Calculated properties

When S on C's site next to S on C's site in C (space group Fd-3m) (charge +1, spin 1/2, about C2h symmetry, nucleus: C with 4 C at 1.54 to 1.58 Å, 2.62 Å from the atom with the most spin, mean of 4 alike) is calculated with r²SCAN on HSE06 geometries (remark: in a test radical the isotropic part was over 25% off the all-electron value), the ¹³C isotropic hyperfine parameter a_iso is 7.65 MHz and the dipolar ¹³C hyperfine coupling constant T (A∥ = a_iso + 2T) is 0.55 MHz.
We ran PBEsol on HSE06 geometries on a vanadium-on-Si substitution paired with an Al-on-Si substitution in 4H-SiC (4H polytype, charge -1, spin 1/2, on the hexagonal site of Si and the quasi-cubic site of Si, about Cs symmetry, nucleus: C with 2 Si at 1.84 Å, 1 V at 1.92 Å and 1 Al at 2.00 Å, 1.92 Å from the atom with the most spin) and found that its ¹³C isotropic hyperfine parameter a_iso is -17.5 MHz, its dipolar ¹³C hyperfine coupling constant T (A∥ = a_iso + 2T) is -2.12 MHz and its Voronoi spin population of the atom is -0.014 electrons.